Calculated properties

hydroxylated α-Al2O3(1-102) surface with 4.1 terminal and 4.1 bridging OH groups per nm², surface Al atom (bonded to 6 O; 1.7 Å below the adsorbate-free surface's top heavy atom) beside reacted HCl (split into Cl (on Al) and H (on O)), coverage 0.82 per nm² by r²SCAN ΔSCF on r²SCAN+rVV10 geometries (remark: its lab check passed, but had no case like this; its calibration, in a metal, may not carry over; other products may be lower) => core-level Al 2p3/2 binding energy (from the vacuum level of the adsorbate-free surface, calibrated to one measured line) 79.21 eV